DFT results

Task: estimate the DFT (PBEsol) result for the (100) surface of Pd4Au3In2 [C2/m] (8.3 Å film).
Answer: density of states within about 0.2 eV of the Fermi level 0.480 states/eV per atom

Q: What does HSE06 hybrid DFT give for a (010)-oriented NbW4Mo2 surface [#42] (8.9 Å film)?
A: The computed band gap is 0.0 eV.

Q: What does r2SCAN meta-GGA give for a (110) slab of Pd8In (about 12 Å thick ({100} on the underlying cubic axes), with Ni for the outermost Pd) (remark: doubtful)?
A: The work function is 4.5 eV.

Q: What does r²SCAN+SOC give for the point defect Ag_{Ni} in SrNiAl2 [#160] (12.5% Ag)?
A: The density of states within about 0.4 eV of the Fermi level is 0.548 states/eV per atom.

Task: estimate the DFT (PBEsol) result for a neutral Y interstitial in YB [R-3m] (28-atom cell).
Answer: density of states within about 0.4 eV of the Fermi level 0.610 states/eV per atom

Task: estimate the DFT (PBEsol) result for MoFePtNi [#119] (remark: without LO-TO splitting).
Answer: top optical phonon 255 cm⁻¹

Task: estimate the HSE06 hybrid DFT result for the (010) surface of Nb2CoSi2 [C2/m] (7.3 Å film) (remark: doubtful: it includes the strain energy of another functional's geometry).
Answer: surface energy 3.0 J/m²

Task: estimate the DFT (PBEsol) result for a (0001)-oriented Fe surface [#166] (13.5 Å film).
Answer: mean distance to the nearest neighbour 2.351 Å, distance between the film's outermost nuclei 11.46 Å and shortest distance between two atoms 2.328 Å

Q: What does r2SCAN meta-GGA give for a (001)-oriented TaRh2 surface [#141] (6.0 Å film)?
A: The surface energy is 2.9 J/m².

Task: estimate the r²SCAN+SOC result for a (001)-oriented BaMg2Au surface [#63] (16.8 Å film) (remark: doubtful: it includes the strain energy of another functional's geometry).
Answer: surface energy 0.7 J/m²

Q: What does DFT (PBEsol) give for Fr2CoF6 [#225] (remark: doubtful)?
A: The energy of formation is -2.3 eV per atom.

Q: What does PET-MAD-S 1.6 (machine-learned potential) give for a neutral Ge-on-Sn antisite (next to 4 Ge) in SnSiGe2 [Amm2] (32-atom cell, from the pure elements)?
A: The defect formation energy is 0.0 eV.

Task: estimate the vdW-DF3-opt1 result for a (010) slab of YAlO3 (about 11 Å thick (on the ordered crystal's own axes), with Se for the outermost O).
Answer: computed band gap 0.8 eV

Q: What does DFT (PBEsol) give for Mn3Fe8Si5 [#221]?
A: The lattice constant a is 5.506 Å.

Task: estimate the r2SCAN meta-GGA result for In5Al3Sb8 [Amm2].
Answer: computed widest gap near the Fermi level 0.678 eV and computed gap between filled and empty levels 0.678 eV

Task: estimate the r2SCAN meta-GGA result for the point defect Cr_{Nb} (site 1 of 2) in NbS3-I (1 in 8).
Answer: net spin moment of the cell 3 μB and largest spin moment on one atom 2.776 μB

Q: What does PET-OMAD-S (machine-learned potential) give for TiHf6Zr2 [Amm2]?
A: The shear modulus (Hill average) is 42.87 GPa, the Young's modulus (Hill average) is 112.9 GPa, the highest zone-centre vibration of the computed cell is 171.9 cm⁻¹, the energy of mixing from TiZr8 and TiHf8 in the P6/mmm structure is -9.512 meV/atom, the Poisson's ratio (Hill average) is 0.317 and the longitudinal speed of sound in a polycrystal is 3.749 km/s.

Q: What does DFT (PBEsol) give for IrPt7Ni2 [Cm]?
A: The volume is 14 Å³ per atom.

Task: estimate the DFT (PBEsol) result for YGaCO [#12].
Answer: volume 13 Å³ per atom

Task: estimate the r2SCAN meta-GGA result for BaAgAuS2 [C2/m].
Answer: lattice constant a 6.031 Å, lattice constant b 14.05 Å and lattice constant c 5.515 Å

Q: What does r2SCAN meta-GGA give for a (110)-oriented Sr2PdAg surface [#225] (10.6 Å film)?
A: The surface energy is 0.6 J/m².

Q: What does HSE06 hybrid DFT give for HfV [#221]?
A: The density of states within about 0.4 eV of the Fermi level is 0.393 states/eV per atom, the spin polarisation near the Fermi level is -81.46 % and the largest spin moment on one atom is 2.339 μB.

Q: What does HSE06 hybrid DFT give for a (100) slab of Mo2CoB2 (about 11 Å thick, with Rh for the outermost Co)?
A: The density of states within about 0.2 eV of the Fermi level is 0.465 states/eV per atom.

Q: What does DFT-LDA give for the point defect Ni_{Fe}^{0} in Hf3Fe2Ni [#123] (24-atom cell, from the pure elements) (remark: doubtful: it includes the strain energy of another functional's geometry)?
A: The defect formation energy is 0.0 eV.

Task: estimate the rev-vdW-DF2 result for Zr4IrGa [#124].
Answer: density of states within about 0.4 eV of the Fermi level 1.211 states/eV per atom

Task: estimate the HSE06 hybrid DFT result for the point defect Bi_{Se} (site 1 of 2) in Cu3PS2Se2 [#31] (1 in 8) (remark: doubtful: it includes the strain energy of another functional's geometry).
Answer: substitution energy 2.0 eV

Task: estimate the optB88-vdW result for SrPtZn [#187].
Answer: density of states within about 0.4 eV of the Fermi level 0.378 states/eV per atom

Task: estimate the r2SCAN meta-GGA result for a (001)-oriented AgCu surface [#11] (12.0 Å film).
Answer: density of states within about 0.2 eV of the Fermi level 0.286 states/eV per atom

Q: What does r2SCAN meta-GGA give for a 2D slab of Nb2CSe2 [#164] (2 layers)?
A: The density of states within about 0.2 eV of the Fermi level is 0.190 states/eV per atom.

Q: What does HSE06 hybrid DFT give for the point defect Te_{S} in SrLa2S2F4 [#139] (1 in 8)?
A: The computed widest gap near the Fermi level is 2.357 eV and the computed gap between filled and empty levels is 2.357 eV.

Task: estimate the HSE06 hybrid DFT result for a (10-10)-oriented Hf6PtSe2 surface [#189] (6.4 Å film) (remark: doubtful: it includes the strain energy of another functional's geometry).
Answer: surface energy 1.3 J/m²

Q: What does r²SCAN+D3(BJ)-ATM give for Pd substituting for Au in AuCu2Zn [I4/mmm] (1 in 8)?
A: The substitution energy is -0.4 eV.